[r2SCAN meta-GGA] monoclinic Ca3PdZn in P2_1/m: plasma frequency = 3.37 eV, rms Fermi velocity = 4.32 ×10⁵ m/s, resistivity times mean free path = 20.3 ×10⁻¹⁶ Ω m², lowest plasma frequency = 2.71 eV, highest plasma frequency = 3.97 eV, resistivity times mean free path along best axis = 16.0 ×10⁻¹⁶ Ω m²
[r2SCAN meta-GGA] ErCo6Ge6 in P6/mmm: field gradient Vzz (Co) = -1.97 ×10²¹ V/m², field gradient's asymmetry (Co) = 0.31, quadrupole coupling size (Co) = 20.0 MHz, highest NQR line (Co) = 4.25 MHz
[r2SCAN meta-GGA] trigonal GdHoO2Se in P3m1 (remark: 4f levels left out): energy above hull = 4 meV/atom, density = 8.24 g/cm³, net moment without the 4f moments of Ho = 0.00 μB per formula unit
[r2SCAN meta-GGA] AgTa2O6 in C2/m: distance to the next valence band of its spin = 0.20 eV
[r2SCAN meta-GGA] orthorhombic TaNiAl in Amm2: net moment = 0.00 μB/atom
[r2SCAN+rVV10] tetragonal Cs2PaSeI5 in I4mm: mean Bader basin volume (Cs) = 40.9 Å³, mean Bader basin volume (Pa) = 20.8 Å³, mean Bader basin volume (Se) = 44.1 Å³, mean Bader basin volume (I) = 49.5 Å³
[HSE06 hybrid DFT] RbHg3F9 in P6/mmm: calculated band gap = 0.00 eV
[r2SCAN+U] CrPaF6 in I4/mmm: nearest neighbours (Cr–F) = 1.97 Å, nearest neighbours (Pa–F) = 2.19 Å
[r2SCAN meta-GGA] La2Pd4AgGa3 in P-4m2: interband ε2 (0.5 eV) = 101, interband ε2 (0.75 eV) = 44, interband ε2 (1 eV) = 33, interband ε2 (1.25 eV) = 21, interband ε2 (1.5 eV) = 15, interband ε2 (2 eV) = 9.9
[r2SCAN+U] monoclinic Li4CuCo5O12 in C2/m: distance to the next valence band of its spin = 0.00 eV
[r2SCAN meta-GGA] CoIr2 in Immm: site moments (Co) = 1.77 μB
[r2SCAN meta-GGA] monoclinic SrPdSn in P2_1/c: states at Fermi level with spin-orbit coupling = 0.26 per eV per atom
[r2SCAN meta-GGA] monoclinic Y4Ga2O9 in P2_1/c: electron mass (along b) = 0.48 m_e, electron mass (at 21° from the normal to the bc plane) = 0.51 m_e, electron mass (at 6° from [10−1]) = 0.52 m_e
[r2SCAN meta-GGA] hollandite KIr4O8 in C2/m: states at the Fermi level = 0.28 per eV per atom
[r2SCAN meta-GGA] β-Na2U2O7: bulk modulus = 71 GPa
[r2SCAN meta-GGA] W3Cr3B4 in Amm2: states at the Fermi level per eV per atom of its element (W 5d) = 0.39, states at the Fermi level per eV per atom of its element (Cr 3d) = 0.87, states at the Fermi level per eV per atom of its element (B 2p) = 0.072